DFT results

crystal & space group & theory & result \\
\hline
Ag3PdSc3O8 & C2/m & r2SCAN meta-GGA & mean on site force constant (Ag) 123 N/m; mean on site force constant (Pd) 521 N/m; mean on site force constant (Sc) 238 N/m; mean on site force constant (O) 198 N/m \\
V$_2$TaTiO$_6$ & P1 & r2SCAN+U & mean on site force constant (Ti) 246 N/m; mean on site force constant (Ta) 434 N/m; mean on site force constant (V) 234 N/m; mean on site force constant (O) 204 N/m \\
PSe & C2/m & r2SCAN+rVV10 & mean on site force constant (P) 187 N/m; mean on site force constant (Se) 133 N/m \\
Pt$_4$Ti$_2$HfSb$_4$ & I$\bar{4}$2m & r2SCAN meta-GGA & mean on site force constant (Hf) 230 N/m; mean on site force constant (Ti) 161 N/m; mean on site force constant (Pt) 190 N/m; mean on site force constant (Sb) 174 N/m \\
Bi8Te9 & R-3m & r2SCAN+rVV10 & mean on site force constant (Bi) 74 N/m; mean on site force constant (Te) 66 N/m \\
CuAg$_5$F$_8$ & I$\bar{4}$ & r2SCAN meta-GGA & mean on site force constant (Ag) 82 N/m; mean on site force constant (Cu) 223 N/m; mean on site force constant (F) 74 N/m \\
La$_2$TeF$_4$ & R$\bar{3}$m & r2SCAN meta-GGA & mean on site force constant (La) 157 N/m; mean on site force constant (Te) 84 N/m; mean on site force constant (F) 82 N/m \\
Ba(SCN)Cl·H2O & Pnma & r2SCAN+rVV10 & mean on site force constant (Ba) 83 N/m; mean on site force constant (C) 761 N/m; mean on site force constant (O) 564 N/m; mean on site force constant (N) 591 N/m; mean on site force constant (H) 275 N/m; mean on site force constant (S) 220 N/m \\
Ba2FeScO5 & P21/m & r2SCAN+U & mean on site force constant (Ba) 100 N/m; mean on site force constant (Fe) 359 N/m; mean on site force constant (Sc) 238 N/m; mean on site force constant (O) 155 N/m \\
C4H5LiO6 & P21 & r2SCAN+rVV10 & mean on site force constant (Li) 76 N/m; mean on site force constant (H) 237 N/m; mean on site force constant (C) 843 N/m; mean on site force constant (O) 483 N/m \\
Sc$_2$Ba$_3$F$_{12}$ & P4/mbm & r2SCAN meta-GGA & mean on site force constant (Ba) 103 N/m; mean on site force constant (Sc) 298 N/m; mean on site force constant (F) 95 N/m \\
orthorhombic lead monoxide & - & r2SCAN+rVV10 & mean on site force constant (Pb) 146 N/m; mean on site force constant (O) 119 N/m \\
beryllium diphosphide & C2/c & r2SCAN meta-GGA & mean on site force constant (Be) 165 N/m; mean on site force constant (P) 236 N/m \\
AgRb$_2$F$_5$ & P4/mmm & r2SCAN meta-GGA & mean on site force constant (Rb) 26 N/m; mean on site force constant (Ag) 414 N/m; mean on site force constant (F) 81 N/m \\
BaMo3(BO3)4 & C2 & r2SCAN+U & mean on site force constant (Ba) 143 N/m; mean on site force constant (Mo) 385 N/m; mean on site force constant (B) 595 N/m; mean on site force constant (O) 330 N/m \\
NaMo2(PO4)3 & C2 & r2SCAN+U & mean on site force constant (Na) 39 N/m; mean on site force constant (Mo) 496 N/m; mean on site force constant (P) 980 N/m; mean on site force constant (O) 348 N/m \\
Na$_3$GdC$_3$O$_9$ & Ama2 & r2SCAN meta-GGA & mean on site force constant (Na) 53 N/m; mean on site force constant (Gd) 232 N/m; mean on site force constant (C) 903 N/m; mean on site force constant (O) 391 N/m \\
KAl3(SO4)2(OH)6 & R-3m & r2SCAN meta-GGA & mean on site force constant (K) 56 N/m; mean on site force constant (Al) 336 N/m; mean on site force constant (H) 279 N/m; mean on site force constant (S) 1276 N/m; mean on site force constant (O) 416 N/m \\
BiLaS$_3$ & P2$_1$/m & r2SCAN+rVV10 & mean on site force constant (La) 113 N/m; mean on site force constant (Bi) 97 N/m; mean on site force constant (S) 84 N/m \\
CrMn$_3$O$_6$ & R$\bar{3}$ & r2SCAN+U & mean on site force constant (Mn) 268 N/m; mean on site force constant (Cr) 362 N/m; mean on site force constant (O) 203 N/m \\
Rb2CuAuBr6 & I4/mmm & r2SCAN+rVV10 & mean on site force constant (Rb) 12 N/m; mean on site force constant (Cu) 86 N/m; mean on site force constant (Au) 192 N/m; mean on site force constant (Br) 60 N/m \\
Co$_2$O$_5$P & C2/c & r2SCAN+U & mean on site force constant (Co) 214 N/m; mean on site force constant (P) 971 N/m; mean on site force constant (O) 314 N/m \\
Ag$_2$TeO$_5$ & Cc & r2SCAN meta-GGA & mean on site force constant (Ag) 196 N/m; mean on site force constant (Te) 616 N/m; mean on site force constant (O) 207 N/m \\
Ti$_4$CdCu$_3$O$_{12}$ & Im$\bar{3}$ & r2SCAN meta-GGA & mean on site force constant (Cu) 207 N/m; mean on site force constant (Cd) 71 N/m; mean on site force constant (Ti) 263 N/m; mean on site force constant (O) 193 N/m \\